Computed values

formula	system	method	remark	result
O vacancy complexed with added hydrogen near the interface of a SiO2 film with its Si(001) substrate	5.3 Å deep in a-SiO2, measured from interface 1	DFT-HSE06	one site in one model; this method missed its lab check	defect level (+1/0) above EV of silicon 0.99 eV
near-interface Si dangling-bond defect in Al2O3/Si(001) (three Si neighbors) after substitution of B for the undercoordinated atom	depth 0.9 Å in the Si, upper (001) face against Al2O3, interface 1	HISS	one site in one model; the same calculation in HSE06 missed its lab check	defect level (0/-1) above EV of silicon 1.11 eV
O vacancy near the interface of HfO2/SiO2 on Si(001) (model 2)	depth 0.3 Å into a-HfO2 from the second SiO2–HfO2 interface (interface 3), bonded to 3 Hf	HISS	one site in one model; a metastable level in HSE06; the same calculation in HSE06 missed its lab check	defect level (+1/0) above EV of silicon 0.85 eV
a Si vacancy with added H near the interface of Si4O5N2 on Si(001)	3.4 Å into the Si from interface 1	DFT-r2SCAN	one site in one model; one charge is only metastable; the same calculation in HSE06 missed its lab check	defect level (+1/0) above EV of silicon -0.08 eV; defect level (-1/-2) above EV of silicon 1.01 eV